Calculations on CN2Rb2 in C2/m, no. 12 with r²SCAN+rVV10 yield a shear modulus of 10 GPa and a Young's modulus of 26 GPa. With r²SCAN, we obtain for AcAlO3 in Pm-3m, no. 221 a shear modulus of 135 GPa and a Young's modulus of 331 GPa. Calculations on BiRh2Y5 in I4/mcm, no. 140 with r²SCAN+rVV10 yield a shear modulus of 20 GPa and a Young's modulus of 53 GPa. Calculations on Cu6In6Sm in Immm, no. 71 with r²SCAN yield a shear modulus of 55 GPa and a Young's modulus of 139 GPa. With r²SCAN, we obtain for CdMgO2 in R-3m, no. 166 a shear modulus of 77 GPa and a Young's modulus of 198 GPa. With r²SCAN+rVV10, we obtain for Y2C electride in R-3m a shear modulus of 31 GPa and a Young's modulus of 80 GPa. With r²SCAN, we obtain for CaNi3Zn2 in Cmmm, no. 65 a shear modulus of 57 GPa and a Young's modulus of 146 GPa. With r²SCAN, we obtain for CrB-type HfAl in Cmcm a shear modulus of 82 GPa and a Young's modulus of 201 GPa. With r²SCAN+rVV10, we obtain for AuBaGa in P213, no. 198 a shear modulus of 18 GPa and a Young's modulus of 48 GPa. With r²SCAN+rVV10, we obtain for AgGdTe2 in P-421m, no. 113 a shear modulus of 22 GPa and a Young's modulus of 57 GPa. With r²SCAN, we obtain for CuGe24P6RuSi32 in P1, no. 1 a shear modulus of 53 GPa and a Young's modulus of 131 GPa. With r²SCAN+rVV10, we obtain for Ga4Sb2SeSn in I-4, no. 82 a shear modulus of 31 GPa and a Young's modulus of 78 GPa. Calculations on Al2CoFe in P4/mmm, no. 123 with r²SCAN yield a shear modulus of 108 GPa and a Young's modulus of 254 GPa. With r²SCAN, we obtain for Ca2LiSi3 in Pnnm, no. 58 a shear modulus of 39 GPa and a Young's modulus of 94 GPa. With r²SCAN, we obtain for Co5Ga2Sm2 in R-3m, no. 166 a shear modulus of 51 GPa and a Young's modulus of 132 GPa. Calculations on Ca8CrMo15O32 in C2/m, no. 12 with r²SCAN+U yield a shear modulus of 26 GPa and a Young's modulus of 75 GPa. With r²SCAN, we obtain for S3Sc4 in Cmmm, no. 65 a shear modulus of 54 GPa and a Young's modulus of 136 GPa. With r²SCAN, we obtain for ZrPd6Bi in Fm-3m a shear modulus of 55 GPa and a Young's modulus of 147 GPa. With r²SCAN, we obtain for Pt7Sn in Fm-3m, no. 225 a shear modulus of 49 GPa and a Young's modulus of 137 GPa. Calculations on half-Heusler MgPdSb in F-43m, no. 216 with r²SCAN yield a shear modulus of 34 GPa and a Young's modulus of 90 GPa. With r²SCAN, we obtain for RuAs in Pnma a shear modulus of 85 GPa and a Young's modulus of 222 GPa. Calculations on Cu2KNbS4 in Ama2, no. 40 with r²SCAN yield a shear modulus of 11 GPa and a Young's modulus of 29 GPa. With r²SCAN+rVV10, we obtain for Ag2CdS2Se2Si in C2, no. 5 a shear modulus of 15 GPa and a Young's modulus of 40 GPa. Calculations on FeGaY in Imma, no. 74 with r²SCAN yield a shear modulus of 52 GPa and a Young's modulus of 128 GPa. Calculations on Ca7NbSi2N9 in P-1 with r²SCAN yield a shear modulus of 59 GPa and a Young's modulus of 147 GPa. With r²SCAN, we obtain for Cu2In3Sr3 in C2/m, no. 12 a shear modulus of 18 GPa and a Young's modulus of 46 GPa. With r²SCAN, we obtain for AlCo5 in P-62m, no. 189 a shear modulus of 79 GPa and a Young's modulus of 209 GPa. With r²SCAN, we obtain for Ge32RuSc15 in Cm, no. 8 a shear modulus of 60 GPa and a Young's modulus of 145 GPa. Calculations on HoNbB4 in Pbam with r²SCAN yield a shear modulus of 181 GPa and a Young's modulus of 422 GPa. Calculations on Mn7Os3 in P21, no. 4 with r²SCAN yield a shear modulus of 80 GPa and a Young's modulus of 203 GPa. Calculations on O6Sr3Ti2 in I4/mmm, no. 139 with r²SCAN yield a shear modulus of 74 GPa and a Young's modulus of 186 GPa. Calculations on Li3In in Fm-3m with r²SCAN+rVV10 yield a shear modulus of 16 GPa and a Young's modulus of 39 GPa.